crystal & symmetry & functional & modulus of elasticity in shear [GPa] & elastic modulus [GPa] \\
\hline
Ti$_{4}$MnBi$_{2}$ & I4/mcm & DFT-r2SCAN & 54 & 133 \\
PbFe$_{4}$TeO$_{9}$ & Pmc2$_{1}$ & DFT-r2SCAN & 41 & 105 \\
MnHfN2 & I41/amd & r²SCAN+U & 121 & 302 \\
Hf2TiNbGa2 & P-4m2 & DFT-r2SCAN & 54 & 143 \\
WReB$_{4}$ & P$\bar{6}$m2 & DFT-r2SCAN & 271 & 642 \\
H$_{6}$B$_{8}$O$_{15}$ & Pc & r²SCAN+rVV10 & 108 & 240 \\
Cs3Fe3(BO3)4 & P-43m & r²SCAN+U & 21 & 56 \\
K$_{3}$OsTa$_{2}$O$_{6}$(BO$_{3}$)$_{2}$ & Ima2 & DFT-r2SCAN & 67 & 177 \\
Co7Pt & Fmm2 & DFT-r2SCAN & 93 & 245 \\
ZnGaTe$_{2}$I & Cm & r²SCAN+rVV10 & 16 & 40 \\
Hg2Mn3O8 & C2/m & r²SCAN+U & 38 & 104 \\
Hf2Sn4Nb2O13 & P1 & DFT-r2SCAN & 56 & 141 \\
Ca$_{2}$LuY$_{2}$Co$_{5}$C$_{5}$ & Pmmm & DFT-r2SCAN & 60 & 153 \\
Mn$_{3}$Ni & P4/mmm & DFT-r2SCAN & 49 & 127 \\
Rb$_{3}$SeS$_{2}$ & Pbam & r²SCAN+rVV10 & 13 & 32 \\
Co$_{15}$Ni$_{2}$Pd & P$\bar{6}$2m & DFT-r2SCAN & 77 & 207 \\
perovskite YGaO$_{3}$ & - & DFT-r2SCAN & 94 & 245 \\
LiAl(CO$_{3}$)$_{2}$·10H$_{2}$O & P$\bar{1}$ & r²SCAN+rVV10 & 16 & 41 \\
MoCrB$_{4}$ & R3m & DFT-r2SCAN & 243 & 575 \\
Mg$_{4}$VO$_{5}$ & C2/m & r²SCAN+U & 129 & 310 \\
NiZnAs & F$\bar{4}$3m & r²SCAN+rVV10 & 30.2 & 83.6 \\
Ca$_{3}$La$_{2}$MgTa$_{2}$O$_{12}$ & P1 & DFT-r2SCAN & 71 & 183 \\
MnTcO$_{3}$ & R3c & DFT-r2SCAN & 78 & 208 \\
Pa$_{2}$GaAs & Cmcm & DFT-r2SCAN & 51 & 130 \\